Computed values

DFT-PBEsol run on SnGe2SiS8 [P2, no. 3] finished: θ_D from the mean sound velocity = 232.6 K
DFT-PBEsol run on Hf3Pt2Ag3 [P-62m] finished: θ_D from the mean sound velocity = 251.9 K
DFT-HSE06 run on In3GaP3Sb [Amm2] finished: θ_D from the mean sound velocity = 296.6 K
DFT-PBEsol run on CaIrGaSn [Cmc21] finished: θ_D from the mean sound velocity = 259.5 K
DFT-PBEsol run on Al2NP [Cm, no. 8] finished: θ_D from the mean sound velocity = 659.0 K
DFT-r2SCAN run on LiRaAgAs2 [F222, no. 22] finished: θ_D from the mean sound velocity = 253.2 K
DFT-PBEsol run on Y5ZrN6 [C2/m, no. 12] finished: θ_D from the mean sound velocity = 647.7 K
DFT-HSE06 run on CdHgZn2S3Se [Cm, no. 8] finished: θ_D from the mean sound velocity = 242.0 K